## HCOOH(ads) → COOH(ads) + H(ads) on Ru(0001) at an O precoverage of 9.8 nm⁻², 1.02 nm² surface supercell
harmonic transition-state theory on RPBE//rev-vdW-DF2 results
remark: the barrier may be too high, as the path starts above the reactants' lowest state; any barrier to entering the layer is left out
common logarithm of the reaction probability per surface collision from the gas phase at 300 °C, layer blocking not included: -14.4

## surface reaction WOCl$_4$_ad → WOCl$_3$_ad + Cl_ad on Si-terminated WSi$_2$(112) (tetragonal phase) in the presence of 18.5 coadsorbed W per nm², 1.24 nm² surface supercell
harmonic transition-state theory on RPBE//rev-vdW-DF2 results
remark: the layer is metastable; may be too fast, as any rise to the separated fragments isn't counted; further bonds break past the saddle
log10 of the reactive sticking coefficient at 300 °C: 0.0